formula; space group; system; method; remark; result
Re₂Sc₃GeB₂; #108; -; DFT (r2SCAN); -; "ρ_calc 8.79 g/cc; energy relative to competing phases 306 meV atom⁻¹; cohesive energy 5.85 eV atom⁻¹; electronic DOS g(E_F) 0.56 per eV per atom"
GaAlSi2As2; P63mc; -; r2SCAN+rVV10; -; K_0 82 GPa
NiCr2O7; P63/m; -; r2SCAN+U; -; volume 15.6 Å³/atom
RhThSb; #216; temperature: 300; Boltzmann equation in r2SCAN; -; "mean κ_lat at room temperature obtained by solving the phonon Boltzmann equation with r2SCAN force constants 3.80 W m⁻¹ K⁻¹; lattice contribution to the thermal conductivity along the least conducting axis at room temperature, calculated by solving the BTE with the r²SCAN functional 3.80 W m⁻¹ K⁻¹; κ_L anisotropy (max/min) at room temperature from the r²SCAN phonon BTE 1.00; mean relative phonon linewidth at room temperature (BTE, r2SCAN) 1.54 %; off-diagonal fraction κ_OD/κ_L at room temperature (BTE, r2SCAN) 2.55 %"
PbCa₃Se₄; #221; -; r2SCAN+rVV10; -; E_form -1.91 eV atom⁻¹
Al₂Ga₂Au₃CuTe₈; #81; -; perturbation theory (r2SCAN); -; high-frequency dielectric constant ε_∞ used in the AMSET calculation 12.2
TiCdN₂; #33; (320) facet; DFT (r2SCAN); may be polar; surface energy σ 1.67 J m-2
Hf₂NH₂; #164; -; DFT-PBEsol; -; E_form -1.10 eV atom⁻¹
RuTiYO₆; #11; -; DFT (r2SCAN); -; magnetization M 0.00 Bohr magnetons per atom
Pd₄NiO₅; #84; temperature: 300; Boltzmann equation in the hybrid HSE06; without scattering by spins, k-mesh untested; "average κ_L at room temperature (HSE06, BTE) 58.98 W m⁻¹ K⁻¹; smallest principal value of the HSE06 BTE lattice thermal conductivity tensor at room temperature 56.75 W m⁻¹ K⁻¹; ratio of κ_L along the most conductive direction to that along the least conductive at room temperature (Boltzmann transport, HSE06) 1.12"
Sn₂BaSb₂; #166; -; r2SCAN+rVV10; -; magnetization M 0.00 Bohr magnetons per atom
BiHgBaNa; #216; carriers: holes; a model fitted to full electron-phonon transport (PBEsol, on bands fitted to HSE06's, with spin-orbit coupling); not converged; highest direction-averaged hole power factor (PF), modeled by a fit to full matrix elements 78 μW/(cm K²)